First-principles data

Calculations on Hf2CoN2 (I4/mmm, No. 139) with DFT (r2SCAN) yield a lowest optical phonon frequency at Γ (imaginary shown as negative) of 128.7 cm⁻¹.

Calculations on Li2MgTiO4 (I-4m2, No. 119) with MACE-MPA-0 (machine-learned potential) yield a lowest optical phonon frequency at Γ (imaginary shown as negative) of -165.7 cm⁻¹.

With DFT-PBEsol, we obtain for V5Ir (Cmmm, No. 65) a lowest optical phonon frequency at Γ (imaginary shown as negative) of 145.6 cm⁻¹.

Calculations on Co2Ni3 (R-3m) with MEAM (force field) yield a lowest optical phonon frequency at Γ (imaginary shown as negative) of 91.42 cm⁻¹.

With DFT-PBEsol, we obtain for Y2PtIn (P4/mmm) a lowest optical phonon frequency at Γ (imaginary shown as negative) of 72.10 cm⁻¹.

Calculations on Mg2CdZnO4 (I-42m, No. 121) with MACE-MPA-0 (machine-learned potential) yield a lowest optical phonon frequency at Γ (imaginary shown as negative) of 119.0 cm⁻¹.

With PET-MAD-S 1.6 (machine-learned potential), we obtain for Zr3Ag5 (P4/mmm, No. 123) (remark: doubtful: it relaxed to a cell whose proportions differ from the given one's by over 8%) a lowest optical phonon frequency at Γ (imaginary shown as negative) of 62.55 cm⁻¹.

Calculations on BaSnCuSe3 (P2_1/m, No. 11) with MACE-MPA-0 (machine-learned potential) yield a lowest optical phonon frequency at Γ (imaginary shown as negative) of 36.83 cm⁻¹.

Calculations on Zr2TiS4Se2 (Cm) with PET-OMat-S+D3(BJ) (machine-learned potential) yield a lowest optical phonon frequency at Γ (imaginary shown as negative) of 38.87 cm⁻¹.

With MACE-MPA-0 (machine-learned potential), we obtain for V4AgS8 (I-4m2) a lowest optical phonon frequency at Γ (imaginary shown as negative) of 71.51 cm⁻¹.

Calculations on SbVO4 (P2_1/c, No. 14) with SevenNet-0 (machine-learned potential) (remark: not the ground state) yield a lowest optical phonon frequency at Γ (imaginary shown as negative) of 127.2 cm⁻¹.

Calculations on CuGe2P3 (Cc, No. 9) with DFT-PBEsol yield a lowest optical phonon frequency at Γ (imaginary shown as negative) of 75.09 cm⁻¹.

Calculations on Pt2PdNi3 (P3m1, No. 156) with DFT-PBEsol yield a lowest optical phonon frequency at Γ (imaginary shown as negative) of 48.87 cm⁻¹.

Calculations on Sr2RhZn (R3m, No. 160) with MACE-MPA-0 (machine-learned potential) yield a lowest optical phonon frequency at Γ (imaginary shown as negative) of 70.22 cm⁻¹.

With MACE-MPA-0 (machine-learned potential), we obtain for CaPdGa2Ge (I4mm) a lowest optical phonon frequency at Γ (imaginary shown as negative) of 73.02 cm⁻¹.

Calculations on SnGe4C (Cm, No. 8) with PET-OMAD-S (machine-learned potential) yield a lowest optical phonon frequency at Γ (imaginary shown as negative) of 62.78 cm⁻¹.